First-principles data

GdNi5(0001) slab (P6/mmm, no. 191), slab: large | RPBE | O adsorption energy (RPBE) -0.691 eV
Ba3CuZn3(20-1) slab (C2/m, no. 12) | RPBE (remark: relaxed again to an a axis 6% longer than its try's) | H adsorption energy (RPBE) -0.25 eV
eta6-Cu5Sn4 | r2SCAN meta-GGA | formation energy 0.03 eV atom⁻¹
CoGa2Al6 (P-62m, no. 189) | the RPA on formation and cohesion (on r2SCAN's orbitals) | atomisation energy per atom within the random phase approximation (RPA) 3.39 eV atom⁻¹
CuAl7W12O48 (P1) | r2SCAN meta-GGA (remark: the magnetic order is undecided) | maximum on-site magnetic moment 1.11 μ_B | saturation magnetisation μ_0M_s 0.02 T | magnetic energy difference ΔE = E_other − E_FM (lowest-energy other order) 0.0 meV per magnetic atom
Ag2ZnGeTeS3 (Cm, no. 8) | HSE06 hybrid DFT | calculated electronic band gap 1.07 eV
ThNi2Sn2(112) slab (P4/nmm, no. 129), without spin polarization | r2SCAN meta-GGA | electron work function 4.04 eV
Sn3GeO8 (Immm) | HSE06 hybrid DFT | calculated lowest direct bandgap 2.84 eV | calculated band gap with SOC 2.84 eV
xenotime-type LuPO4 | r2SCAN+U ΔSCF, scaled to measurement | estimated lowest 4f→5d absorption energy of Ce³⁺ 3.90 eV
Zn16Ge15SiAs8P24(1-10) slab (P1, no. 1) | r2SCAN meta-GGA | surface energy per unit area 0.88 J/m2
AgIn3As2S2 (P-4m2, no. 115) | DD-RSH-CAM with spin-orbit coupling | calculated electronic band gap 0.76 eV
Al4GeC4 (P63mc), (0001) surface | r2SCAN meta-GGA | surface energy per unit area 1.15 J/m2